Task: estimate the r2SCAN result for Na2ThN2 (space group P-3) (at 6 GPa).
Answer: a 6.502 angstrom, unit cell dimension c 6.073 angstrom, D_calc 6.857 g/cm3, average distance from each atom to its closest neighbor 2.457 angstrom and mean distance between the sodium site and the 2 closest atoms 2.450 angstrom

Task: estimate the SevenNet-0 (machine-learned potential) result for Ta3Al3C5 (space group No. 194).
Answer: elastic tensor component C44 101.3 GPa, ν_VRH 0.297, polycrystalline longitudinal sound velocity 6.146 km/s, shear sound speed (polycrystalline) 3.302 km/s and Debye temperature (elastic) 486.7 K

Q: What does PBE+D3(BJ) give for Hf2VSnSe8 (space group P-3m1) (+4.5% shear strain between [11-20] and [1-100])?
A: The average distance from each atom to its closest neighbor is 2.620 angstrom, the minimum first-shell distance around Hf is 2.644 angstrom and the maximum first-shell bond length around hafnium is 2.679 angstrom.

Q: What does PBE give for CaMgZr2P4 (space group No. 123)?
A: The bulk modulus B is 95 GPa.

Task: estimate the PET-OMat-S (machine-learned potential) result for A15 Mo3Al (space group No. 223).
Answer: mean atomic volume 15.3 Å³/atom

Q: What does HSE06@PBE give for WZ aluminum arsenide (+3% biaxial strain in the (0001) plane, other dimensions held)?
A: The calculated energy gap is 1.88 eV.
When unstrained AlAs (F-43m) is measured, the band gap is 2.17 eV (indirect, approximate).

Q: What does PBE give for Ge3Sc2Se3Te3 (space group No. 12) (at 1.5 GPa)?
A: The a is 12.65 angstrom, the lattice parameter b is 5.734 angstrom, the unit cell dimension c is 8.067 angstrom, the D_calc is 5.492 g/cm3, the average distance from each atom to its closest neighbor is 2.771 angstrom and the minimum first-shell distance around Te is 2.838 angstrom.

Q: What does PBE give for Nb3W3Zn4 (space group No. 38) (-2.4% biaxial strain in the (010) plane)?
A: The mean atomic volume is 15.3 Å³/atom.